- metallic silver (Ag) (space group Fm-3m, No. 225), Zr_Ag at the ISF on the (111) plane: PBEsol on rescaled r2SCAN geometries (VASP) (remark: not checked against measurements) segregation energy at the site closest to the fault plane (negative = bound) 0.031 eV, segregation energy at the lowest-energy site near the fault (negative = bound) 0.004 eV
- elemental silicon (Si) (space group Fd-3m, No. 227), S_Si at the ISF on the (111) plane, q = 0: r2SCAN (VASP) (remark: not checked against measurements) segregation energy at the site closest to the fault plane (negative = bound) -0.180 eV, change in fault energy per 1% of sites, estimated for a dilute random solid solution -4.3 mJ/m²
- Au (space group Fm-3m), Cu on Au's site at the top of the slip by 1/6[11-2] on (111): RPBE on r2SCAN geometries (remark: not checked against measurements) segregation energy at the site closest to the fault plane (negative = bound) 0.043 eV, segregation energy at the lowest-energy site near the fault (negative = bound) 0.000 eV
- wolfram (W) (space group Im-3m, No. 229), substitutional Te on the W site at the maximum of the generalized stacking fault energy (GSFE) curve for 1/2[11-1] slip on the (112) plane: RPBE on r2SCAN geometries (remark: not checked against measurements) segregation energy at the site closest to the fault plane (negative = bound) -1.546 eV
- molybdenum (Mo) (space group Im-3m, No. 229), As_Mo at the (112) CTB: PBEsol on r2SCAN geometries (remark: not checked against measurements) segregation energy at the site closest to the fault plane (negative = bound) -0.150 eV, segregation energy at the lowest-energy site near the fault (negative = bound) -0.332 eV
- elemental ruthenium (Ru) (space group Fm-3m, No. 225), Re_Ru at the ISF on the (111) plane: r2SCAN (VASP) (remark: not checked against measurements) segregation energy at the site closest to the fault plane (negative = bound) -0.048 eV
- carborundum (SiC) (space group P6_3mc, No. 186), Ti_Si at the (0001) double Shockley stacking fault (2SSF) of type (6,2), polytype 4H, Zhdanov numbers along the outward normal of the Si face, net charge 0: HSE06 on r2SCAN geometries (VASP) (remark: not checked against measurements) stacking-fault segregation energy (site closest to the fault plane, bulk k-site reference, negative if favorable) 0.083 eV, segregation energy at the most favorable site near the fault (relative to the bulk cubic site, negative if bound) 0.078 eV
- copper (Cu) (space group Fm-3m, No. 225), substitutional Y on the Cu site at the maximum of the generalized stacking fault energy (GSFE) curve for 1/2[1-10] slip on the (110) plane: RPBE on r2SCAN geometries (remark: not checked against measurements; the reference site may not be converged) segregation energy at the site closest to the fault plane (negative = bound) -0.598 eV
- CoSi(100) slab with one Ta atom substituted at the Co site 3.0 Å below its Co/Si-terminated surface: r2SCAN+rVV10 on rescaled rev-vdW-DF2 geometries (remark: the same calculation in rev-vdW-DF2 missed its lab check on pure metals; the slab may have a lower magnetic state) ΔE_seg (this site minus the equivalent site at 4.3 Å depth) -0.67 eV
- single Ru-for-Sc substitution in the terminating Sc plane of ScSi(010), axes c < a < b: r2SCAN+rVV10 on rescaled rev-vdW-DF2 geometries (remark: the same calculation in rev-vdW-DF2 missed its lab check on pure metals; reference state: run without spin, though it may be magnetic) ΔE_seg (this site minus the equivalent site at 4.8 Å depth) -0.50 eV
- gallium monoarsenide (GaAs) (space group F-43m, No. 216), He in an interstitial site at the intrinsic (111) stacking fault, q = 0: r2SCAN (VASP) (remark: not checked against measurements) segregation energy for the most stable site in the planar fault, with negative values meaning binding -0.189 eV
- aluminium arsenide (AlAs) (space group F-43m, No. 216), In_Al at the ISF on the (111) plane, q = 0: PBEsol on r2SCAN geometries (remark: not checked against measurements) segregation energy at the site closest to the fault plane (negative = bound) -0.010 eV
- Sb in place of one N atom in the top plane of the TiN(100) surface, structural relaxation displaces antimony from the site: r2SCAN+rVV10 on rescaled rev-vdW-DF2 geometries (remark: the same calculation in rev-vdW-DF2 missed its lab check on pure metals; reference state: run without spin, though it may be magnetic) ΔE_seg (this site minus the equivalent site at 4.3 Å depth) -10.36 eV
- gallium mononitride (GaN) (space group P6_3mc, No. 186), P_N at the (0001) extrinsic stacking fault, q = 0: r2SCAN (remark: not checked against measurements) segregation energy at the site closest to the fault plane (negative = bound) -0.086 eV, segregation energy at the lowest-energy site near the fault (negative = bound) -0.094 eV, change in fault energy per 1% of sites, estimated for a dilute random solid solution -3.8 mJ/m²
- titanium disilicide (TiSi2) (space group Fddd, No. 70), molybdenum on the titanium sublattice at the (001) stacking fault, displacement vector 1/4[110], lattice parameters b < a < c: PBEsol on r2SCAN geometries (remark: not checked against measurements) segregation energy at the site closest to the fault plane (negative = bound) -0.079 eV
- carbon incorporated at one Si lattice site 4.5 Å beneath the CoSi2(111) surface (Si-terminated): BEEF-vdW on rescaled rev-vdW-DF2 geometries (remark: the same calculation in rev-vdW-DF2 missed its lab check on pure metals; the thin clean slab is slightly more stable with its upper planes slid; a whole plane shifted sideways, so it may depend on the slab's size; in this small cell a structure with slid planes lies lower; reference state: a whole plane shifted sideways, so it may depend on the slab's size) ΔE_seg (this site minus the equivalent site at 6.1 Å depth) -0.15 eV
- Sb replacing one Rh atom at a depth of 0.5 Å in Si-terminated RhSi(011) (MnP structure), shortest axis b, longest axis c, antimony relaxes out of the lattice site: RPBE on rescaled rev-vdW-DF2 geometries (remark: the same calculation in rev-vdW-DF2 missed its lab check on pure metals; metastable, as the impurity lies lower away from the site; reference state: a whole plane shifted sideways, so it may depend on the slab's size; reference state: metastable, as a structure with a displaced host atom lies lower) ΔE_seg (this site minus the equivalent site at 3.3 Å depth) -1.97 eV
- InN (space group P63mc), Zr on In's site at the inversion domain boundary of the type IDB* on (10-10), charge +1: r2SCAN (remark: not checked against measurements) segregation energy at the site closest to the fault plane (negative = bound) 0.004 eV, segregation energy at the lowest-energy site near the fault (negative = bound) -0.127 eV
- Ga in place of one Ir atom 0.8 Å below the Si-terminated IrSi(011) surface, axes b < a < c, Ga relaxes off the site: BEEF-vdW on rescaled rev-vdW-DF2 geometries (remark: the same calculation in rev-vdW-DF2 missed its lab check on pure metals; reference state: a whole plane shifted sideways, so it may depend on the slab's size) ΔE_seg (this site minus the equivalent site at 3.5 Å depth) -0.60 eV
- Nb (space group Im-3m), Fe on Nb's site at the coherent twin boundary on (112), after sliding sideways from the ideal structure: RPBE on r2SCAN geometries (remark: not checked against measurements; this method finds another magnetic state) segregation energy at the site closest to the fault plane (negative = bound) 0.057 eV
- tungsten silicide (WSi2) (space group I4/mmm, No. 139), boron on the silicon sublattice at the (110) stacking fault, rigid-body shift (1/4)[1-11]: RPBE on r2SCAN geometries (remark: not checked against measurements) segregation energy at the site closest to the fault plane (negative = bound) -0.214 eV
- elemental rhodium (Rh) (space group Fm-3m, No. 225), S_Rh at the (111) CTB: r2SCAN (remark: not checked against measurements; a lower structure may be missing) segregation energy at the site closest to the fault plane (negative = bound) -0.094 eV
- aluminium (Al) (space group Fm-3m, No. 225), Pt_Al at the ISF on the (111) plane: PBEsol on rescaled r2SCAN geometries (VASP) (remark: not checked against measurements) segregation energy at the site closest to the fault plane (negative = bound) 0.060 eV, segregation energy at the lowest-energy site near the fault (negative = bound) -0.063 eV
- zinc telluride (ZnTe) (space group F-43m, No. 216), In_Zn at the ISF on the (111) plane, q = +1: PBEsol on r2SCAN geometries (remark: not checked against measurements) dopant segregation energy at the site closest to the fault plane, taken from the side of the polar fault with the lower dopant energy, negative values meaning segregation is favored -0.011 eV
- InAs (space group F-43m), Mg on In's site at the intrinsic stacking fault on (111), charge -1: r2SCAN (VASP) (remark: not checked against measurements; uncertain by about 0.005 eV from the potential step across the fault) dopant segregation energy at the site closest to the fault plane, taken from the side of the polar fault with the lower dopant energy, negative values meaning segregation is favored 0.008 eV, dopant segregation energy at the most favorable site near the fault, taken from the side of the polar fault with the lower dopant energy, negative values meaning segregation is favored -0.005 eV
- iridium (Ir) (space group Fm-3m, No. 225), In_Ir at the ISF on the (111) plane: RPBE on r2SCAN geometries (remark: not checked against measurements) segregation energy at the site closest to the fault plane (negative = bound) -0.278 eV
- germanium (Ge) (space group Fd-3m, No. 227), Te_Ge at the (111) extrinsic stacking fault, q = 0: HSE06 on r2SCAN geometries (remark: not checked against measurements; the cell has little or no gap; the reference site may not be converged; a lower structure may be missing) segregation energy at the site closest to the fault plane (negative = bound) -0.386 eV, segregation energy at the lowest-energy site near the fault (negative = bound) -0.390 eV
- Ta (space group Im-3m), Ge on Ta's site at the top of the slip by 1/2[1-11] on (110): r2SCAN (remark: not checked against measurements) segregation energy at the site closest to the fault plane (negative = bound) -0.315 eV, change in fault energy per 1% of sites, estimated for a dilute random solid solution -6.4 mJ/m²
- hafnium metal (Hf) (space group P6_3/mmc, No. 194), Li solute atom at an Hf lattice site near the I2 SF on (0001): RPBE on r2SCAN geometries (remark: not checked against measurements) segregation energy at the site closest to the fault plane (negative = bound) -0.084 eV
- IrAl (space group Pm-3m, No. 221), Ni substituting for Al at the (110) antiphase boundary, 1/2[1-11] translation, with the structure then moved off ideal parallel to the fault plane: RPBE on r2SCAN geometries (remark: not checked against measurements; the reference site may not be converged; this method finds another magnetic state) segregation energy at the site closest to the fault plane (negative = bound) 0.498 eV, segregation energy at the lowest-energy site near the fault (negative = bound) 0.313 eV
- aluminium antimonide (AlSb) (space group F-43m, No. 216), In_Al at the ISF on the (111) plane, q = 0: PBEsol on rescaled r2SCAN geometries (VASP) (remark: not checked against measurements) segregation energy at the site closest to the fault plane (negative = bound) -0.011 eV
- Re (space group P63/mmc), Rh on Re's site at the I2 stacking fault on (0001): RPBE on r2SCAN geometries (remark: not checked against measurements) segregation energy at the site closest to the fault plane (negative = bound) 0.193 eV, segregation energy at the lowest-energy site near the fault (negative = bound) -0.010 eV